Calculated properties

[HSE06] TiMgDy₂O₆ [P2₁/c, monoclinic] (remark: 4f levels left out): calculated energy band gap = 4.99 eV
[HSE06] CdAg₂SiTeSe₃ [Cm, monoclinic]: calculated energy band gap = 1.21 eV
[HSE06] Mg4ZnSe5 [Cmc21]: calculated energy band gap = 3.43 eV
[r²SCAN+rVV10] BiGdTe₃ [R3m, rhombohedral]: calculated energy band gap = 1.20 eV
[HSE06 with spin-orbit coupling] Ta₃YN₆ [P2₁/m, monoclinic]: calculated energy band gap = 0.97 eV
[r2SCAN] BiNd₃O₆ [Ia3̄, cubic] (remark: 4f levels left out): calculated energy band gap = 2.84 eV
[r2SCAN] ZrSc₂C₂ [R3̄m, rhombohedral]: calculated energy band gap = 0.00 eV
[HSE06] Zn₂GeSiP₄ [I4̄, tetragonal]: calculated energy band gap = 1.88 eV